Computed values

| Formula | Symmetry | Theory | Result |
|---|---|---|---|
| Y2CH2 | P-3m1 | r2SCAN | partial DOS of Y 4d states at E_F per eV and Y atom 0.11; partial DOS of C 2p states at E_F per eV and C atom 0.028; partial DOS of H 1s states at E_F per eV and H atom 0.009 |
| CaCo2SbN | Cmcm | r2SCAN | shortest Co–N bond length 1.73 Å; shortest Co–Sb bond length 2.55 Å; shortest Ca–N bond length 2.63 Å |
| LaMg11Zn | C2/m | r2SCAN | real part of the dielectric function at 633 nm -23; imaginary permittivity ε″ at 633 nm 20 |
| Ca2PdPtGe4 | Amm2 | r2SCAN | partial DOS of Ca 3d states at E_F per eV and Ca atom 0.21; partial DOS of Pd 4d states at E_F per eV and Pd atom 0.18; partial DOS of Pt 5d states at E_F per eV and Pt atom 0.18; partial DOS of Ge 4s states at E_F per eV and Ge atom 0.059; partial DOS of Ge 4p states at E_F per eV and Ge atom 0.29 |
| K4MgH6 | P4/mnc | r2SCAN | average electron effective mass 0.53 m₀ |
| Ba2InBiP | P21/m | r²SCAN+rVV10 | absorptive part of the interband relative permittivity at 3 eV 11; absorptive part of the interband relative permittivity at 5 eV 6.4 |
| Rh3In | I4/mmm | r2SCAN | partial DOS of Rh 4d states at E_F per eV and Rh atom 0.97; partial DOS of In 5s states at E_F per eV and In atom 0.052; partial DOS of In 5p states at E_F per eV and In atom 0.11 |
| Fr2NiH6 | Fm-3m | r2SCAN | mean Fr Bader volume 44.2 Å^3; mean Ni Bader volume 11.8 Å^3; mean H Bader volume 10.7 Å^3 |
| Fr3CrH6 | Fm-3m | r2SCAN | electric field gradient (EFG) V_zz at chromium nuclei 0.00 ×10²¹ V/m²; electric field gradient (EFG) V_zz at hydrogen nuclei 0.71 ×10²¹ V/m²; H quadrupolar asymmetry parameter η_Q 0.00; absolute value of the nuclear quadrupole coupling constant of hydrogen 0.049 MHz; highest H NQR frequency 0.037 MHz |
| MnPd2Au3 | Fddd | r2SCAN | magnitude of the spin contribution to the manganese magnetic moment in the presence of SOC 4.31 μB |
| AlTaVO6 | P42nm | r²SCAN+U | mean Al Bader volume 3.2 Å^3; mean Ta Bader volume 8.8 Å^3; mean V Bader volume 6.9 Å^3; mean O Bader volume 12.0 Å^3 |
| CaSc3Se4 | Cmmm | r2SCAN | wavelength of the reflectance dip 530 nm; dip reflectance 5 % |
| CsAmI3 | Cmcm | r²SCAN+rVV10 | V/N 45.1 Å3/atom |
| Nb3Rh | Pm-3n | r2SCAN | absorptive part of the interband relative permittivity at 3 eV 17; absorptive part of the interband relative permittivity at 5 eV 13 |
| RbAgB2Br8 | R-3 | r²SCAN+rVV10 | shortest B–Br bond length 2.01 Å; shortest Ag–Br bond length 2.87 Å; shortest Rb–Br bond length 3.63 Å |
| Sr2Pt3AgSb4 | P-4m2 | r2SCAN | number of electrons in occupied 5d states per Pt atom 9.2; occupied Pt 5d band centre relative to E_F -3.49 eV; number of electrons in occupied 4d states per Ag atom 9.8; occupied Ag 4d band centre relative to E_F -5.20 eV; number of electrons in occupied 5s states per Sb atom 1.7; occupied Sb 5s band centre relative to E_F -9.75 eV |